DFT results

compound	symmetry	system	functional	remark	result
Ag₂CdMgSc₂Te₆	P1	-	r²SCAN	-	Voigt–Reuss–Hill shear modulus 8.85 GPa; isotropic Young's modulus in the Voigt–Reuss–Hill (VRH) scheme 24.73 GPa; highest Γ-point phonon frequency of the simulation cell 253.7 cm^-1; ΔH_mix relative to MgAgScTe₃ (Cm) and CdAgScTe₃ (Cm) 0.195 meV/atom; VRH Poisson's ratio 0.397; polycrystalline P-wave velocity 3.258 km/s
MgSc₂Te₄	R3̄m	-	rVV10	doubtful	effective mass of electrons 0.63 mₑ
NbRh₂Zn	P4/mmm	-	PET-MAD-S 1.6 (machine-learned potential)	-	elastic constant C44 91.23 GPa; VRH Poisson's ratio 0.356; polycrystalline P-wave velocity 5.186 km/s; speed of sound (shear waves, polycrystal) 2.450 km/s; θ_D from the mean sound velocity 335.9 K
Cr₂MnSe₄	P1̄	-	PBEsol+DMFT	-	theoretical bandgap 0.34 eV
H₄LuY	P4/nmm	superlattice period 2 + 2	WC	-	volume 10.7 Å³ per atom
InAl4P4As	R3m	-2% uniaxial strain along [1-100]	optB86b-vdW	-	theoretical lowest direct band-gap energy E_dir 1.879 eV
IrNiCu4	P4/mmm	-	PBEsol	-	theoretical bandgap 0.00 eV
CGe₄Sn	I4̄m2	(001) biaxial strain, ε = -0.75%	PBEsol+SOC	-	theoretical bandgap 0.00 eV
Na₂S₄SnZr	P2/m	-	PBEsol	-	highest Γ-point phonon frequency of the simulation cell 295.5 cm^-1
CoSc₄	I4/m	(100) biaxial strain, ε = -0.5%	r²SCAN	-	minimum optical phonon frequency ω_min at the Γ point (imaginary modes negative) 94.74 cm^-1
B₂LuY	P1̄	-	LDA	doubtful: it includes the strain energy of another functional's geometry	enthalpy of formation -0.42 eV atom⁻¹
CuGaNi₂	I4̄m2	-	PBEsol	-	elastic constant C13 167.9 GPa; elastic constant C33 231.4 GPa; elastic constant C44 95.59 GPa; directionally averaged bare plasma frequency 5.601 eV; Drude plasma frequency for light polarized in the basal plane 4.979 eV; intraband plasma energy for polarisation parallel to the c axis 6.671 eV
I₄LiNa₂Tl	Cmmm	(010) biaxial strain, ε = -1%	HSE06	-	theoretical lowest direct band-gap energy E_dir 4.020 eV
MgSeTeZn	Cc	-	HSE06	-	effective mass of electrons 0.16 mₑ
AgCuIn₂S₄	I4̄	-	PBEsol	-	highest Γ-point phonon frequency of the simulation cell 315.4 cm^-1; ΔH_mix relative to CuInS₂ (I4̄2d) and AgInS₂ (I4̄2d) 3.917 meV/atom
Ag₄Ba₃Se₆Sr	Cm	-	PET-OMAD-S (machine-learned potential)	-	minimum optical phonon frequency ω_min at the Γ point (imaginary modes negative) 38.25 cm^-1